Calculated properties

According to DD-PBE0 on HSE06 geometries, the V_C–Mg_Si pair in 4H-SiC (4H polytype, charge +1, spin 1/2, on the hexagonal site of Si and the quasi-cubic site of C, about C1 symmetry, nucleus: C with 3 Si at 1.82 to 1.84 Å and 1 Mg at 2.09 Å, 3.39 Å from the atom with the most spin) has an isotropic ¹³C hyperfine coupling a of 9.60 MHz, an axial ¹³C hyperfine coupling b (A∥ = a + 2b) of 6.91 MHz and a net spin on the atom (in its Voronoi cell) of 0.068 electrons.